DFT results

| formula | space group | method | result |
|---|---|---|---|
| NbPdTe$_{5}$ | Pnma, orthorhombic | r2SCAN+rVV10 | volumetric mass density 7.20 g/cm³; formation energy ΔE$_{cp}$ relative to the most competing phases -8 meV atom⁻¹; E$_{coh}$ per atom 3.80 eV/atom; DOS at the Fermi level 0.28 per eV per atom |
| PbZr$_{3}$O$_{7}$ | P2$_{1}$/m, monoclinic | r2SCAN meta-GGA | depth of the hole polaron level 1.73 eV; STH binding energy 0.645 eV |